Computed values

Crystal  Symmetry  Case  Theory  Remark  Result
wurtzite AlN  P63mc  P on Al's site, charge -2, P relaxed off the site  r²SCAN  -  phosphorus–nitrogen separation (2 closest N atoms neighbouring P or its initial position) 1.84 angstrom; longitudinal force constant between P and each of the 2 nearest N atoms neighboring it or its starting site 8.8 eV/Å²; 3rd shortest P–N distance, counting neighbors of P and of its unrelaxed position 2.64 angstrom; k_stretch(P–N) for the 3rd closest N to P among those adjacent to it or to its initial site 1.6 eV/Å²; P–N distance (4th nearest N among the neighbors of P and of its original site) 2.86 angstrom; longitudinal spring constant between phosphorus and its 4th nearest nitrogen atom among the neighbors of its relaxed and initial positions 2.4 eV/Å²
c-BN  -  P in an interstitial position, charge state +3  HSE  from a small supercell, whose images affect the defect strongly  distance between P and its 3 nearest N neighbours 1.67 angstrom; force constant k of the P–N stretch (3 nearest N atoms) 21.5 eV/Å²; 4th shortest P–N interatomic distance 1.78 angstrom; P–N stretching force constant for the 4th nearest N atom 6.9 eV/Å²; dNN(P–B) 1.90 angstrom; P–B stretching force constant for the nearest B atom 12.4 eV/Å²